- bare NiSi(010), in the setting Pnma, whose b is the shortest axis, surface Ni atom (bonded to 4 Si, and to In of the adsorbate; 0.1 Å below the adsorbate-free surface's top heavy atom; one of 2 alike) beside reacted InMe3 (split into CH3In (on Ni and Si) and 2 × CH3 (on Si)), coverage 0.89 per nm²: PBEsol ΔSCF on r2SCAN+rVV10 geometries (remark: its lab check passed, but had no case like this; the thin slab distorts; the surface is metastable, as it has a lower form; other products may be lower) nickel 2p3/2 core-electron binding energy shift (ΔCEBE) from the same level in the substrate -0.82 eV